With LAK on r2SCAN+rVV10 geometries, we obtain for I-substituted 2H-MoTe₂ (P63/mmc, 1% of Te replaced, N_I = 2.6×10²⁰ cm⁻³) (ordered uncharged dopants in a bulk layered crystal, r2SCAN+rVV10-optimized lattice of the undoped material, spin-orbit effects ignored) (remark: the same calculation in HSE06 missed its lab check) a m_opt,∥c (undoped host, RBA, matched electron concentration) of 0.565 m_0 and an optical effective mass normal to c of the undoped host at the same electron density in the rigid-band approximation of 0.574 m_0.

With DFT-r2SCAN, we obtain for Co (P6₃/mmc) (uniaxial tension along [0001] superimposed on a constant hydrostatic tensile stress of 2 GPa, other stress components relaxed, stress and strain relative to the hydrostatic state) (remark: not checked against measurements; this functional wrongly puts hcp cobalt above fcc, which may make its peak early; in PBEsol an instability sets in before the peak) a tensile σ_ideal (first true-stress peak) of 36.0 GPa and an engineering tensile strain at peak stress of 30 %.

Calculations on the Ga_Si-S_O associate in α-quartz SiO₂ (charge +2, spin 1/2, about C1 symmetry, nucleus: O with 1 S at 1.58 Å and 1 Si at 1.74 Å, 1.58 Å from the atom with the most spin) with DD-PBE0 on HSE06 geometries yield a ¹⁷O isotropic hyperfine coupling constant of -28.1 MHz, a ¹⁷O anisotropic hfi parameter (A∥ − a)/2 of -30.2 MHz, a ¹⁷O CQ of -10.2 MHz and a Voronoi spin population of the atom of 0.161 electrons.

With PBE0-D3(BJ)//ωB97X-D3(BJ), we obtain for the gas-phase dissociative ionization e⁻ + Nb(SiMe3)F4 → NbF4 + SiMe3⁺ + 2 e⁻ (remark: not checked against measurements) a minimum energy thermochemically required for the reaction at 0 K of 8.19 eV.

With RPBE//r2SCAN+rVV10, we obtain for the reaction Pd(NMe2)2* → Pd vacancy + Pd(NMe2)2(g) at a top Pd atom (originally bonded to 4 Cl) on α-PdCl₂(110) surface (1.55 nm² supercell) (remark: not checked against measurements) a ΔE_des of the etch product of 2.93 eV.

Calculations on the B_Al-S_N associate in AlN (charge 0, spin 1/2, about Cs symmetry, nucleus: B with 3 N at 1.60 to 1.61 Å, part of the defect and with the most spin) with DD-PBE0 on HSE06 geometries (remark: this charge is never the stable one) yield a ¹¹B isotropic HFCC of 88.7 MHz, a b(¹¹B) (A∥ = a + 2b) of 33.3 MHz, a boron-11 quadrupole coupling constant (QCC) of 0.12 MHz and a Voronoi spin population of the atom of 0.472 electrons.

With DFT-HSE06, we obtain for the point defect Rh_Zn in ZnO (charge 0, spin 3/2, about C3v symmetry, nucleus: Zn with 4 O at 1.96 to 1.98 Å, 3.24 Å from the atom with the most spin, mean of 3 alike) a quadrupole coupling constant of ⁶⁷Zn of 3.16 MHz, a η_EFG of 0.36, a Voronoi spin population of the atom of 0.002 electrons, an integrated s spin density inside the atomic PAW sphere of -0.001 electrons and a d-orbital spin population in the atom's PAW sphere of 0.002 electrons.

Calculations on the reaction Ca-O + H2 → Ca-H + H-O of one molecule with one Ca-O bond in CaMgSi₂O₆ glass (at one 2.36 Å bond picked as typical, with the attacked Ca bonded to 6 O, and the leaving O to 1 Si, 1 Mg and 1 Ca at angles of 104° and 129° to the bond, in the product) with r2SCAN+rVV10 (remark: a learned potential made the glass; other bonds change too; the attacked bond doesn't fully break) yield a distance between the attacked Ca and the leaving O of 2.72 angstrom, a Ca–H attack distance (target atom to the attacking atom of the molecule) of 2.22 angstrom, a distance of the transferred hydrogen from the incoming molecule's attacking hydrogen of 3.26 angstrom and a distance between the leaving-group oxygen and the transferring hydrogen of 1.01 angstrom.